KCu₂NbS₄ [Ama2] by r2SCAN -> isochoric specific heat at 298 K 0.467 J/(g K)
NbRhP [Pnma] by r2SCAN -> nearest neighbours (Rh–P) 2.36 Å, nearest neighbours (Nb–P) 2.57 Å